{"compound": "orthorhombic Hg1 Mn3 S1 Te3", "space_group": "Amm2", "system": "constrained to the HgZn3STe3 lattice", "method": "PBEsol+DMFT", "calculated band gap [eV]": 0.43}
{"compound": "tetragonal Ag2 Al1 Ga1 S4", "space_group": "I-4", "method": "PBEsol", "elastic Debye temperature θ_D [K]": 269.7}
{"compound": "orthorhombic Ag4 Al1", "space_group": "Immm", "method": "LDA", "D(E) averaged from about 0.2 eV below to about 0.2 eV above E_F [states/eV per atom]": 0.252}
{"compound": "Ga2Al2As3Sb", "space_group": "Cmm2", "system": "+2% uniaxial strain along [010]", "method": "PBEsol", "volume [A^3/atom]": 24.5}
{"compound": "K4Br3Cl", "space_group": "Imm2", "method": "PBEsol", "calculated band gap [eV]": 4.27}
{"compound": "monoclinic Cl3 H3 S3 Ti1 Zr2", "space_group": "Cm", "method": "optPBE-vdW", "calculated band gap [eV]": 1.49}
{"compound": "trigonal La1 Na1 Te2", "space_group": "P-3m1", "method": "MGGAC", "direction-averaged hole mass m_h (harmonic mean) [m₀]": 0.552}
{"compound": "orthorhombic Cd3 Mg1 Se1 Te3", "space_group": "Pmm2", "system": "under uniaxial strain of +1% in the [010] direction", "method": "PET-MAD-S 1.6 (machine-learned potential)", "volume [A^3/atom]": 33.1}
{"compound": "monoclinic Mo1 O4 Sr1", "space_group": "C2/c", "method": "HSE06+BSE", "binding energy of the lowest zero-momentum exciton [eV]": 1.510, "optical gap (lowest bright exciton) [eV]": 3.448, "index of refraction at 589 nm (excitons included)": 2.013, "observed": "Mo1 O4 Sr1 (I41/a): refractive index = 1.91 (at 589 nm)"}
{"compound": "tetragonal Br1 Cs2 F5 K1 Mo1", "space_group": "I4mm", "system": "biaxially strained by +1.5% in the (001) plane", "method": "r²SCAN+D3(BJ)-ATM", "magnetic moment per atom [μ_B/atom]": 0.30}
{"compound": "rhombohedral Al2 As7 Ga2 In3", "space_group": "R3m", "method": "PBEsol", "polycrystalline shear modulus in the Voigt-Reuss-Hill approximation [GPa]": 33.36, "polycrystalline Young's modulus (Hill) [GPa]": 85.03, "C11 [GPa]": 112.4, "C12 [GPa]": 39.86, "C13 [GPa]": 34.25, "C33 [GPa]": 124.3}
{"compound": "cubic Ba6 S6 Se2 Zr1", "space_group": "Fm-3m", "method": "r²SCAN", "CBM effective mass [m₀]": 0.60}
{"compound": "tetragonal Hf1 Si1 Ti1", "space_group": "P4/nmm", "method": "r²SCAN", "volume [A^3/atom]": 17.1}
{"compound": "tetragonal K1 Li1 S2 Zn1", "space_group": "I-4m2", "method": "LDA", "calculated band gap [eV]": 2.23}
{"compound": "cristobalite-like GeSe2", "space_group": "I-42d", "method": "PBEsol", "direction-averaged hole mass m_h (harmonic mean) [m₀]": 0.387}
{"compound": "K2C4N4IBr", "space_group": "C2/m", "method": "HSE06+BSE", "binding energy of the lowest zero-momentum exciton [eV]": 2.217, "index of refraction at 589 nm (excitons included)": 1.712}